First-principles data

monoclinic HfO2, Si_Hf–Cu_i pair, charge 0, spin 1/2, about C1 symmetry, nucleus: O with 1 Cu at 2.08 Å and 3 Hf at 2.11 to 2.17 Å, 2.08 Å from the atom with the most spin / r²SCAN on HSE06 geometries (remark: in a test radical the isotropic part was over 25% off the all-electron value) / isotropic part of the ¹⁷O hyperfine tensor -53.7 MHz / ¹⁷O anisotropic HFCC A_aniso (A∥ = A_iso + 2A_aniso) -7.85 MHz
alpha-Al2O3 (space group R-3c, #167), C_Al–Ca_Al pair, charge -3, spin 1/2, about C1 symmetry, nucleus: O with 4 Al at 1.85 to 1.99 Å, 2.39 Å from the atom with the most spin / PBEsol on HSE06 geometries / isotropic part of the ¹⁷O hyperfine tensor -19.6 MHz / ¹⁷O anisotropic HFCC A_aniso (A∥ = A_iso + 2A_aniso) -5.27 MHz / e²qQ/h for ¹⁷O 2.41 MHz / N↑ − N↓ in the atom's Voronoi cell 0.033 electrons
monoclinic ZrO2, Mg_Zr–V_O pair, charge -1, spin 1/2, on the O site with 3 Zr at a mean 2.09 Å, about C1 symmetry, nucleus: O with 4 Zr at 2.16 to 2.28 Å, 2.23 Å from the atom with the most spin / hybrid DFT (HSE06) / isotropic part of the ¹⁷O hyperfine tensor -6.97 MHz / ¹⁷O anisotropic HFCC A_aniso (A∥ = A_iso + 2A_aniso) -1.49 MHz / e²qQ/h for ¹⁷O -0.60 MHz / quadrupole asymmetry parameter 0.89 / N↑ − N↓ in the atom's Voronoi cell 0.011 electrons / local s-channel spin population (PAW-sphere projection) 0.001 electrons